Computed values

[hybrid DFT (HSE06)] a regular Si-O bond near the interface of HfSiO4 on Si(001), 0.1 Å into the Si from interface 1, the upper (001) face of Si against HfSiO4, total charge 0, reaction: among the atoms of Si-O + H2O, a step that breaks O-H and forms Si-O and O-H (remark: one path at one site in one model; not checked against measurements): initial-state energy on the reaction path, measured from the bare neutral site and isolated H2O = 0.02 eV, EFS relative to neutral site + H2O(g) = 1.16 eV